Within r2SCAN ΔSCF on r2SCAN+rVV10 geometries, a surface Al atom (bonded to F and 3 N; 1.7 Å below the adsorbate-free surface's top heavy atom) beside intact adsorbed EtSH on AlN(0001) with 75% F coverage relative to the top-layer Al sites (coverage 1.00 per nm²) (remark: its lab check passed, but had no case like this; the slab has an unscreened polarization field; a bond of the surface opens) is found to have an Al 2p3/2 XPS shift due to final-state effects, measured from the substrate's own peak of 0.40 eV.